Simulation summary

formula & space group & case & functional & remark & result \\
\hline
gas-phase reaction MoF$_6$ + HCOOH → Mo(HCOO)F$_5$ + HF & - & - & ωB97M-V//ωB97X-D3(BJ) (ωB97X-V for some structures) & this method missed its lab check on activation energies & enthalpy of activation at 298 K (singlet pathway, from separated reactants) 42.5 kJ mol⁻¹ \\
wurtzite GaN doped with 8.33% Y on the cation sites & - & (0001) growth plane, +1% biaxial strain, one quasi-random Ga$_{44}$Y$_4$N$_{48}$ simulation cell, free of domain walls & r2SCAN+rVV10 & not checked against measurements & piezoelectric coefficient e$_{33}$ 1.28 C/m²; piezoelectric coefficient e$_{31}$ -0.43 C/m²; piezoelectric coefficient e$_{15}$ -0.26 C/m²; effective e$_{31}$ of a clamped film -0.85 C/m² \\
SiH3I adsorbed on Si-terminated C49-TiSi2(021) (axes a < c < b) & - & - & rev-vdW-DF2 & this method missed its lab check; some starts fell apart, so it may be short-lived & adsorption energy E$_{ads}$ (negative = bound) -0.40 eV; E$_f$ [SiH$_4$(g)/HI(g)/H$_2$(g) reference] -1.05 eV \\
O vacancy in amorphous In–Ga–Zn–O with a cation ratio In:Ga:Zn of 1:3:6 & - & average over samples & r2SCAN & a learned potential made the glass; not checked against measurements & percolation threshold energy for long-range hopping above the most stable site, charge state +2 1.48 eV \\
Ru(cyclo[C(CHCH3)CHCHCHCH]) adsorbed on Ru/Si-terminated CsCl-type RuSi(110) & - & - & r2SCAN+rVV10//rev-vdW-DF2 & the same calculation in rev-vdW-DF2 missed its lab check & formation energy (reference species: Ru(s), CH$_4$(g), H$_2$(g)) 7.77 eV \\
gas-phase dissociative electron attachment e⁻ + GaH(OtBu) → GaH⁻ + OtBu & - & - & ωB97M-V//ωB97X-D3(BJ) & not checked against measurements & thermodynamic threshold energy at 0 K 2.28 eV \\
low-density amorphous InGaZnO$_4$ (5.24 g/cm³) & - & Ga atom (neighbours O at 1.84, 1.85 and 1.94 Å; H at 1.58 Å; nearest metal Ga at 3.02 Å; 1.58 Å from the defect) at an O vacancy holding one H (charge -1; as H on metal; the missing O was bonded to 2 Ga and 1 Zn; nearest metals Ga at 1.8 Å, Zn at 2.0 Å, Ga at 2.8 Å, Zn at 3.1 Å and Zn at 3.6 Å) & r2SCAN & not checked against measurements; a learned potential made the glass; it may ionize in a larger cell; metals trap two of the electrons, and in HSE06 such forms are almost never as stable as charge +1; without the cell's charged background, about 0.2 eV higher per unit of positive charge; with the core hole its sign may differ & initial-state gallium 1s core-electron binding energy minus its mean value in the film without defects 0.35 eV; Ga 1s binding energy shift without final-state effects, relative to the same atom in the absence of the defect 0.29 eV \\
β-silicon nitride & P6$_3$/m & Mg dopant on a Si site, charge-state-specific ground-state geometry & HSE06 & the supercell may bias an open shell's anisotropy; not checked against measurements & algebraically smallest eigenvalue of P$_{ij}$, the elastic dipole tensor, in the 0 charge state (positive if the crystal expands) 10.7 eV; P$_2$ (q = 0), elastic dipole tensor eigenvalue with P$_1$ ≤ P$_2$ ≤ P$_3$ (positive for expansion) 16.2 eV; P$_1$ in the 0 charge state (elastic dipole principal values ordered P$_1$ ≥ P$_2$ ≥ P$_3$, positive for dilatation of the crystal) 22.9 eV \\
gaseous GeH2(PMe3) & - & name: dihydrido(trimethylphosphine)germanium & binary-encounter-Bethe (BEB) theory on Hartree-Fock orbitals with an ωB97M-V threshold & not checked against measurements & total electron-impact ionization cross section at 8 eV 0.193 Å²; total electron-impact ionization cross section at 10 eV 1.08 Å²; total electron-impact ionization cross section at 12 eV 2.29 Å²; total electron-impact ionization cross section at 15 eV 4.22 Å²; total electron-impact ionization cross section at 20 eV 7.92 Å²; total electron-impact ionization cross section at 30 eV 13.1 Å² \\
hafnia (HfO$_2$) & Pca2$_1$ & Ir dopant on a Hf site & DD-RSH-CAM & spin-orbit coupling matters here, and is left out; less sure for a partly filled d or f shell; the carriers may be the host's own; a charge may not be stable & (3+/2+) charge transition level above the VBM 0.40 eV; (3+/2+) charge transition level below the CBM 6.71 eV \\
MoH adsorbed on Si-terminated Mo5Si3(110) & - & - & optB88-vdW//rev-vdW-DF2 & the same calculation in rev-vdW-DF2 missed its lab check & formation energy with respect to solid Mo and gas-phase H$_2$ 1.03 eV \\
gas-phase protolysis Mo(CH2CHCH2)Cp(CO)2 + N2H4 → Mo(NH2NH)Cp(CO)2 + CH3CHCH2 & - & - & ωB97M-V//ωB97X-D3(BJ) & - & Eckart tunnelling factor κ at 100 °C for the highest TS 1.8; Eckart tunnelling factor κ at 200 °C for the highest TS 1.4; Eckart tunnelling factor κ at 300 °C for the highest TS 1.3; Eckart tunnelling factor κ at 400 °C for the highest TS 1.2 \\
Ce-doped antipolar orthorhombic Pbca ZrO$_2$ with 6.25% of the cation sites occupied by Ce & - & Zr$_{30}$Ce$_2$O$_{64}$ SQS supercell, one configuration, matched to the polar phase's (111) plane at 0% biaxial strain, own lowest-energy orientation & r2SCAN & not checked against measurements & smallest of the three pseudocubic lattice parameters 5.086 Å; intermediate edge length of the pseudocubic cell 5.123 Å; longest pseudocubic lattice parameter 5.291 Å \\
reaction 5 Al(C2H5)3(g) + TiI4(g) → TiAl(s) + 4 Al(C2H5)2I(g) + 7/2 C2H4(g) + 7/2 C2H6(g) & - & - & RPBE//rev-vdW-DF2 & this method missed its lab check, putting depositions too far uphill & reaction energy from total electronic energies -0.94 eV; reaction free energy ΔG(T = 200 °C, p$_i$ = 1 bar for each gas) -4.16 eV; reaction free energy ΔG(T = 300 °C, p$_i$ = 1 bar for each gas) -4.80 eV; reaction free energy ΔG(T = 400 °C, p$_i$ = 1 bar for each gas) -5.41 eV \\
layered hexagonal GaN co-doped with 8.33 cat% Ca and 8.33 cat% Hf, held flat & - & stress-free, Ga$_{40}$Ca$_4$Hf$_4$N$_{48}$ SQS supercell, one configuration & r2SCAN+rVV10 & - & effective coordination of Ga atoms 3.7; average bond length of Ga 1.968 Å; effective coordination of Ca atoms 4.7; average bond length of Ca 2.263 Å; effective coordination of Hf atoms 4.6; average bond length of Hf 2.095 Å \\
intermediate minimum on the potential energy surface for the gas-phase ligand exchange ScBr$_3$ + Zn(C$_2$H$_5$)$_2$ → Sc(C$_2$H$_5$)Br$_2$ + Zn(C$_2$H$_5$)Br & - & multiplicity 1, old and new bonds coexisting, off-pathway & PBE0-D3(BJ)//ωB97X-D3(BJ) & not checked against measurements & 298 K enthalpy referenced to the isolated reactants -132.2 kJ mol⁻¹ \\
(43$\bar{7}$1) twin boundary in hcp Ru & - & - & r2SCAN & not checked against measurements & ideal work of separation referenced to relaxed pristine surfaces 5.32 J m-2; work of separation of the perfect crystal along the grain boundary planes 7.14 J m-2 \\
amorphous gallium zinc oxide with an atomic Ga:Zn ratio of 5:1 & - & O atom (bonded to 2 Ga and 1 Zn; 2.82 Å from the defect) at an O vacancy (charge 0; the missing O was bonded to 3 Ga; nearest metals Ga at 1.5 Å, Ga at 1.9 Å, Ga at 2.5 Å, Ga at 3.1 Å and Ga at 3.5 Å) & r2SCAN & such values missed their lab check; a learned potential made the glass & ¹⁷O C_Q 5.10 MHz; electric field gradient asymmetry parameter 0.11 \\
Rh & Fm-3m & in tension along [110], other stresses relaxed & PBEsol & - & true tensile stress at 1% strain 4.38 GPa; true tensile stress at 2.5% strain 10.0 GPa; true tensile stress at 5% strain 17.1 GPa; true tensile stress at 7.5% strain 21.1 GPa; true tensile stress at 8.8% strain 22.0 GPa; true tensile stress at 10% strain 22.3 GPa \\
beta-gallium(III) oxide & C2/m & Cu dopant on a Ga site, charge 0, spin 1, on the Ga site with 6 O at a mean 2.00 Å, about Cs symmetry, nucleus: Ga with 6 O at 1.94 to 2.08 Å, 3.04 Å from the atom with the most spin, mean of 2 alike & DD-PBE0 on HSE06 geometries & - & nuclear quadrupole coupling constant (NQCC) of gallium-69 11.0 MHz; local spin population from Voronoi analysis -0.001 electrons \\
a-InGaZnO (In:Ga:Zn = 2:1:3) & - & O atom (bonded to 2 In and 1 Zn; to 3 In and 1 Zn without the defect; 2.95 Å from the defect) at an O vacancy (charge +2; the missing O was bonded to 1 In and 2 Zn; nearest metals Zn at 2.2 Å, Zn at 2.3 Å, In at 2.4 Å, Zn at 3.1 Å and In at 3.1 Å) & r2SCAN & not checked against measurements; a learned potential made the glass; without the cell's charged background, about 0.2 eV higher per unit of positive charge; with the core hole its sign may differ & initial-state oxygen 1s core-electron binding energy minus its mean value in the film without defects 0.48 eV; O 1s binding energy shift without final-state effects, relative to the same atom in the absence of the defect 0.25 eV \\
Al$_5$Mo & R$\bar{3}$c & substitutional Al on the Mo sublattice paired with a single Mo vacancy & r2SCAN & this method missed its lab check on diffusion in compounds; uses lower magnetic states in which it wasn't relaxed & migration barrier in the basal plane 3.87 eV; E$_a$ for diffusion in the a–b plane, formation energy included, stoichiometric material at 300 °C 5.95 eV; basal-plane migration barrier relative to the lowest metastable state on the path 3.76 eV; migration energy along the c axis 4.47 eV; E$_a$ of diffusion along [001], formation energy included, stoichiometric material at 300 °C 6.55 eV; migration barrier along the c axis relative to the lowest metastable state on the path 4.36 eV \\
a-InGaZnO (In:Ga:Zn = 1:2:1) & - & Ga atom (bonded to 4 O at 1.79 to 1.90 Å), melt-quench model no. 3, without defects & HSE06 on r2SCAN geometries & such values missed their lab check; a learned potential made the glass; the sign means little, as η is near 1 & C_Q(⁷¹Ga) -31.2 MHz \\
MgO & Fm-3m & vacancy of Mg, in its lowest form at each charge & HSE06 & the supercell may bias an open shell's anisotropy; not checked against measurements & biaxial strain coefficient of the defect formation energy ((001) plane, tensile positive), lowest value over all orientations, charge state 0 -69 meV/%; (dE_f/dε_∥)_max over orientations, (001) biaxial strain, tension positive, q = 0 -15 meV/%; lowest slope of formation energy vs. tensile strain among defect orientations, uniaxial stress along [110], charge 0 -33 meV/%; strain derivative of the defect formation energy for uniaxial stress along [110] (tensile strain positive), charge state 0, maximum over defect orientations -7 meV/% \\
the gas-phase reaction Cu(P(CH3)3)Cp → Cu(P(CH3)3) + Cp & - & - & a collision-limit estimate on ωB97M(2)//PBE0-D3(BJ) with Lindemann falloff & not checked against measurements & log10 of the upper limit to the rate constant in s⁻¹ at 300 °C in 100 Pa of N$_2$ -15.3 \\
sulfur-substituted ZnO in the wurtzite structure at an anion-site concentration of 4.17% & - & single-domain configuration, supercell of Zn$_{48}$O$_{46}$S$_2$, σ$_{ij}$ = 0 for all components & r2SCAN+rVV10 & - & frozen-ion piezoelectric constant e33 -0.67 C/m²; e33^int 1.97 C/m²; clamped-ion elastic constant C33 307 GPa \\
IrF(ads) on O-precovered Ir(111) with an O areal density of 7.8 × 10^14 cm⁻² & - & 1.03 nm² surface supercell & optB88-vdW//rev-vdW-DF2 & the same calculation in rev-vdW-DF2 missed its lab check on clean surfaces & formation energy (reference species: Ir(s), HF(g), H$_2$(g)) 1.53 eV; adsorption energy penalty vs. the clean surface (positive = weaker binding) 0.96 eV \\
tetragonal PTO & P4mm & H at an interstitial site & DD-RSH-CAM & a lower state may be missing; this method missed its lab check on levels & 300 K emission peak width (FWHM) for capture of a VBM hole by the 0 charge state 0.74 eV \\
wurtzite ZnO & P63mc & interstitial N, net spin 0 μB at charge +3 and 1 μB at charge +2 & r2SCAN & the same atoms are lower as another defect; a lower electronic state was found; one charge is never the lowest (negative U); one charge would lose its carrier to a band; such barriers missed their lab check, and real ones can be far lower & classical hole capture barrier at charge +2 from the configuration coordinate diagram 0.42 eV \\
Cu & Fm-3m & free-standing 3.1 nm thick (111) film, 15 atomic layers, with 9 N atoms/nm² adsorbed in an ordered layer on the top face & r2SCAN & the adsorbed layer is unstable against desorbing as molecules & Fermi-level DOS normalized per conductor atom 0.301 states/(eV atom) \\
hydroxylated (101) surface of α-cristobalite SiO$_2$, 4.9 OH nm⁻², all single silanols & - & reaction O-SiMe2(NMe2)* + H2O → O-SiMe(NMe2)(OH)* + CH4 (co-reactant's ligand exchange; following O-H* + SiMe2(NMe2)2 → O-SiMe2(NMe2)* + HNMe2; the grafted Si is bonded to one O of the surface), surface cell area 1.63 nm² & transition-state theory on RPBE//r2SCAN+rVV10 & r2SCAN+rVV10 missed its lab check on barriers; a higher saddle may lie on the way & log10(k/s⁻¹) from the adsorbed state at 300 °C -7.8; log10(k/s⁻¹) from the adsorbed state at 400 °C -4.7 \\
gallium(III) phosphide (GaP) & - & Sn dopant on a Ga site, charge state +1 & HSE06 & - & on-site IFC of Sn (isotropic) 13.4 eV/Å² \\